* SiO2 (silicon dioxide) in P41212, α-cristobalite structure, shear system (011)[100], remaining stresses zero: DFT (r2SCAN) (remark: not checked against measurements; approximate; only a few wavevectors were tested) true stress at the first instability (an elastic one) 17.2 GPa, engineering shear strain at the first instability 47.8 %
* GeTe in R3m, polar rhombohedral structure, in compression along [0001], other stresses relaxed: DFT (r2SCAN) (remark: not checked against measurements; approximate; only a few wavevectors were tested) true stress at the first instability (an elastic one) 2.11 GPa, engineering compressive strain at the first instability 6.0 %